Relaxed structures from a DFT study of a neutral N atom on As's site in clean GaAs(001)-c(4×4)β

They can include metastable forms and reference structures, such as a clean host or a free molecule. Learned potentials proposed many of the starting structures, and made any amorphous part.

A slab (As61Ga48H12N), relaxed in r2SCAN+rVV10 with the first 28 atoms held:
122
Lattice="11.2954 0 0 0 11.2954 0 0 0 32.5" pbc="T T F"
H 3.413 0.589 6
H 9.061 0.589 6
H 5.058 2.235 6
H 10.706 2.235 6
H 0.589 3.413 6
H 6.237 3.413 6
H 3.413 6.237 6
H 9.061 6.237 6
H 5.058 7.882 6
H 10.706 7.882 6
H 0.589 9.061 6
H 6.237 9.061 6
As 4.236 1.412 6.994
As 9.883 1.412 6.994
As 1.412 4.236 6.994
As 7.06 4.236 6.994
As 4.236 7.06 6.994
As 9.883 7.06 6.994
As 1.412 9.883 6.994
As 7.06 9.883 6.994
Ga 0 0 8.406
Ga 5.648 0 8.406
Ga 2.824 2.824 8.406
Ga 8.472 2.824 8.406
Ga 0 5.648 8.406
Ga 5.648 5.648 8.406
Ga 2.824 8.472 8.406
Ga 8.472 8.472 8.406
As 1.419 1.376 9.846
As 7.071 1.373 9.809
As 4.196 4.247 9.81
As 9.841 4.245 9.808
As 1.423 7.021 9.805
As 7.068 7.021 9.842
As 4.198 9.9 9.807
As 9.845 9.894 9.81
Ga 5.606 2.789 11.186
Ga 11.213 2.783 11.216
Ga 2.744 5.576 11.246
Ga 11.261 8.431 11.179
Ga 5.611 8.476 11.211
Ga 8.392 5.532 11.277
Ga 2.79 11.227 11.281
Ga 8.401 11.218 11.252
As 1.336 4.165 12.635
As 4.197 7.022 12.585
As 9.829 7.008 12.584
As 1.353 9.823 12.633
As 4.262 1.362 12.655
As 9.762 1.373 12.659
As 6.995 4.101 12.695
As 6.987 9.887 12.697
Ga 2.783 2.759 13.999
Ga 5.588 5.599 13.996
Ga 11.188 5.566 14.006
Ga 2.821 8.448 14.006
Ga 8.423 8.416 13.996
Ga 11.227 11.255 13.998
Ga 5.8 0.164 14.213
Ga 8.206 2.555 14.214
As 1.36 1.356 15.406
N 7.004 1.357 15.375
As 4.251 4.116 15.38
As 9.75 4.118 15.419
As 1.36 7.004 15.367
As 7.009 7.004 15.408
As 4.251 9.902 15.419
As 9.751 9.906 15.379
Ga 5.809 2.548 16.548
Ga 8.195 0.17 16.551
Ga 11.222 8.46 16.744
Ga 11.235 2.771 16.812
Ga 2.785 5.553 16.752
Ga 8.407 5.593 16.828
Ga 5.6 8.42 16.818
Ga 2.772 11.242 16.821
As 9.75 1.33 18.108
As 4.258 1.39 18.11
As 6.981 4.073 18.108
As 7.024 9.938 18.107
As 1.388 4.18 18.185
As 4.144 6.978 18.169
As 9.866 7.038 18.169
As 1.32 9.83 18.185
Ga 5.503 5.462 19.511
Ga 8.503 8.552 19.51
Ga 8.417 2.748 19.563
Ga 2.815 2.769 19.584
Ga 11.273 5.608 19.568
Ga 2.734 8.405 19.568
Ga 11.19 11.244 19.583
Ga 5.589 11.264 19.563
As 7.004 7.006 20.672
As 9.897 4.123 20.905
As 4.109 9.89 20.905
As 1.355 1.358 20.956
As 7.004 1.358 21.021
As 1.356 7.006 21.036
As 4.151 4.14 21.127
As 9.854 9.873 21.127
Ga 8.411 5.62 22.042
Ga 5.596 8.393 22.041
Ga 11.266 2.763 22.438
Ga 2.74 11.249 22.438
Ga 8.515 0.149 22.516
Ga 5.492 2.567 22.515
Ga 2.574 5.485 22.517
Ga 0.136 8.528 22.516
As 7.067 4.32 23.586
As 9.696 6.953 23.6
As 4.311 7.06 23.599
As 6.94 9.692 23.586
As 4.075 1.266 24.036
As 9.932 1.451 24.036
As 1.271 4.084 24.049
As 1.439 9.928 24.049
As 8.801 3.384 25.099
As 10.631 5.214 25.11
As 6.1 6.097 25.052
As 7.906 7.916 25.053
As 3.375 8.799 25.109
As 5.205 10.628 25.099

A slab (As61Ga48H12N), relaxed in r2SCAN+rVV10 with the first 28 atoms held:
122
Lattice="11.2954 0 0 0 11.2954 0 0 0 32.5" pbc="T T F"
H 3.413 0.589 6
H 9.061 0.589 6
H 5.058 2.235 6
H 10.706 2.235 6
H 0.589 3.413 6
H 6.237 3.413 6
H 3.413 6.237 6
H 9.061 6.237 6
H 5.058 7.882 6
H 10.706 7.882 6
H 0.589 9.061 6
H 6.237 9.061 6
As 4.236 1.412 6.994
As 9.883 1.412 6.994
As 1.412 4.236 6.994
As 7.06 4.236 6.994
As 4.236 7.06 6.994
As 9.883 7.06 6.994
As 1.412 9.883 6.994
As 7.06 9.883 6.994
Ga 0 0 8.406
Ga 5.648 0 8.406
Ga 2.824 2.824 8.406
Ga 8.472 2.824 8.406
Ga 0 5.648 8.406
Ga 5.648 5.648 8.406
Ga 2.824 8.472 8.406
Ga 8.472 8.472 8.406
As 1.423 1.373 9.806
As 7.067 1.376 9.849
As 4.192 4.244 9.815
As 9.845 4.247 9.803
As 1.42 7.021 9.848
As 7.071 7.021 9.799
As 4.197 9.895 9.803
As 9.847 9.9 9.814
Ga 5.566 2.781 11.226
Ga 11.253 2.79 11.178
Ga 8.393 5.575 11.233
Ga 5.612 8.432 11.166
Ga 11.26 8.475 11.223
Ga 2.753 11.216 11.244
Ga 2.743 5.533 11.289
Ga 8.437 11.229 11.29
As 6.995 4.171 12.63
As 4.191 7.018 12.583
As 9.835 7.013 12.585
As 6.989 9.817 12.628
As 4.109 1.361 12.662
As 9.915 1.374 12.657
As 1.336 4.095 12.699
As 1.35 9.893 12.701
Ga 8.442 2.777 14.005
Ga 5.559 5.578 13.998
Ga 11.218 5.588 14.003
Ga 2.793 8.426 14.002
Ga 8.45 8.437 13.998
Ga 5.568 11.237 14.004
Ga 0.161 0.176 14.211
Ga 2.55 2.543 14.211
N 1.357 1.357 15.399
As 7.008 1.356 15.374
As 4.108 4.117 15.364
As 9.892 4.121 15.43
As 1.361 7.004 15.374
As 7.007 7.004 15.404
As 4.111 9.9 15.429
As 9.893 9.904 15.364
Ga 2.54 0.17 16.596
Ga 0.17 2.549 16.593
Ga 5.577 2.77 16.754
Ga 2.761 5.574 16.763
Ga 8.43 5.574 16.822
Ga 5.576 8.439 16.814
Ga 11.246 8.438 16.754
Ga 8.429 11.242 16.763
As 9.908 1.325 18.112
As 4.1 1.394 18.11
As 1.389 4.1 18.117
As 1.32 9.911 18.116
As 6.977 4.148 18.179
As 4.147 6.983 18.173
As 9.862 7.032 18.172
As 7.026 9.862 18.18
Ga 8.461 2.742 19.511
Ga 11.264 5.55 19.51
Ga 2.741 8.463 19.509
Ga 5.544 11.27 19.51
Ga 2.773 2.773 19.634
Ga 5.509 5.514 19.574
Ga 8.498 8.498 19.574
Ga 11.234 11.24 19.635
As 7.004 7.006 20.762
As 9.901 4.108 20.902
As 4.104 9.905 20.902
As 1.356 1.358 21.027
As 7.003 1.358 20.954
As 1.356 7.006 20.953
As 4.146 4.149 21.14
As 9.861 9.864 21.14
Ga 8.422 5.587 22.071
Ga 5.585 8.426 22.07
Ga 8.496 0.152 22.494
Ga 5.511 2.564 22.494
Ga 11.248 2.762 22.467
Ga 2.561 5.514 22.494
Ga 0.15 8.498 22.494
Ga 2.758 11.25 22.469
As 7.07 4.302 23.609
As 9.707 6.94 23.608
As 4.3 7.073 23.607
As 6.937 9.71 23.609
As 4.11 1.267 24.042
As 9.897 1.449 24.041
As 1.265 4.113 24.042
As 1.446 9.899 24.043
As 6.095 6.099 25.047
As 7.911 7.913 25.048
As 8.795 3.382 25.132
As 10.627 5.216 25.133
As 3.38 8.796 25.133
As 5.212 10.63 25.132
